First-principles data

- K2Mg2Si2O7 [No. 162]: B1WC calculated band gap 6.8 eV
- TaV2N3 [No. 123], at the lattice parameters of TaNb2N3: DFT-r2SCAN net moment 0.3 μB/atom
- GaB2P2Sb [No. 156]: DFT-r2SCAN lowest optical phonon at the zone centre (negative if imaginary) 90.21 cm⁻¹
- K2NaAsBr2Cl4 [No. 139]: PET-MAD-S 1.6 (machine-learned potential) volume 29 Å³/atom
- Ca2BiSbO6 [R-3], on the lattice of Ba2BiSbO6: DFT-PBEsol calculated band gap 2.2 eV
- PtTiTe3S [No. 156], at the lattice parameters of PtPdTe3S: r2SCAN+SOC net moment 0.1 μB/atom
- Ta2Al3Si [No. 69]: r2SCAN+SOC volume 20 Å³/atom
- 3R-WS2, [1-100] axis strained uniaxially by -1.6%: optB88-vdW energy relative to the unstrained cell 3.415 meV/atom, uniaxial stress, positive in tension -3.771 GPa
- Hf2GePtS8 [C2/m]: DFT-HSE06 mean distance from the Ge site to its 6 nearest neighbours 2.432 Å
- Zr2SSeTe2 [P3m1]: DFT (LDA) density of states within about 0.2 eV of the Fermi level 0.552 states/eV per atom
- HfNiAl5 [No. 123]: PET-OMat-S (machine-learned potential) (remark: without LO-TO splitting) top optical phonon 362 cm-1
- LaReSi2 [No. 63], at the lattice parameters of LaMnSi2: DFT (LDA) density of states within about 0.2 eV of the Fermi level 0.593 states/eV per atom
- LiNbO3-type MgTiO3 [No. 161]: DFT (LDA) calculated band gap 3.5 eV; vs experimental value: MgTiO3 (R-3): band gap 3.7 eV (298 K)
- Y3BiS4Se2 [Pm]: DFT (LDA) (remark: doubtful: it includes the strain energy of another functional's geometry) energy of mixing from Bi2S2Se and Y2S2Se in the R-3m structure 5.533 meV/atom
- In4SbBi3 [No. 215]: AM05 (remark: without LO-TO splitting) top optical phonon 159 cm-1
- CsRbS [No. 131]: r2SCAN+rVV10 mean electron mass 0.36 m_e